Simulation summary

free monolayer of h-BN, recoil ejection of B from the surface, kick 25° from the outward normal at a random open azimuth to the B atom, which has 3 B-N bonds to the surface and is outermost, 4.06 nm² cell at 0 K, one trajectory after a recoil of 21.0 eV | r2SCAN molecular dynamics | instantaneous restoring force experienced by B at time 3.34 fs: 7.40 eV/Å | instantaneous restoring force experienced by B at time 6.62 fs: 7.95 eV/Å | instantaneous restoring force experienced by B at time 10.61 fs: 6.98 eV/Å | instantaneous restoring force experienced by B at time 15.41 fs: 3.33 eV/Å | instantaneous restoring force experienced by B at time 20.91 fs: 3.05 eV/Å | instantaneous restoring force experienced by B at time 28.61 fs: 2.25 eV/Å